DFT results

crystal & symmetry & case & method & remark & result \\
\hline
platinum silicide & - & (110)-cut slab, around 8 angstroms thick, outermost silicon swapped out for germanium & HISS & - & computed band gap E_g 0.00 eV \\
FePd6In & P4/mmm & Tl substituting for In, 1 in 4 & WC & - & DOS within ~0.4 eV of E_F 0.756 states/eV per atom; spin polarization P close to the Fermi level -13.34 %; cell spin magnetic moment 16.89 μ_B; maximum site-projected spin moment 3.258 μ_B \\
Co₇ReFe₈ & Cmmm, No. 65 & middle one of the dopant pairs & PBEsol & doubtful & E_int of the pair (< 0 for attraction) -0.054 eV \\
LaYMg₆ & P4/mmm, No. 123 & - & PBEsol & - & Debye temperature from elastic constants 332.1 K \\
Cs₂BaSn₂S₄ & C2/m, No. 12 & (010) surface, film 6.2 angstroms in thickness & LDA & doubtful: it includes the strain energy of another functional's geometry & surface energy per unit area 0.40 J m-2 \\
YbBO3 & R-3c & neutral Yb vacancy, 40-atom cell & PBEsol & 4f levels left out; 4f moments left out & cell spin magnetic moment 2.999 μ_B; maximum site-projected spin moment 0.273 μ_B \\
NbWMoSe₆ & Cm, No. 8 & 2D slab, N = 2 layers & HSE06+D3(BJ) & - & computed band gap E_g 0.00 eV \\
Zr₃Rh₂AuAl₃ & P6̄2m, No. 189 & - & PET-MAD-S 1.6 (machine-learned potential) & - & formation energy per atom -0.84 eV/atom \\
Ca5Ag & C2/m & (100) surface, 12.1 Å film & vdW-DF3-opt2 & - & work function Φ 3.06 eV \\
HfMo₂Ti₂S₅Se₅ & Cm, No. 8 & - & HSE06 & - & magnetization M 0.26 μ_B/atom \\
Mo3Al2C & P4132 & Sn substituting for Al, 1 in 16 & PBEsol & doubtful: the cells may differ in a second way, such as a distortion that only some of them made, so their differences needn't come from the stated change & DOS within ~0.4 eV of E_F 0.651 states/eV per atom \\
MgZn3STe3 & Pm & - & MACE-MPA-0 (machine-learned potential) & - & formation energy per atom -0.64 eV/atom \\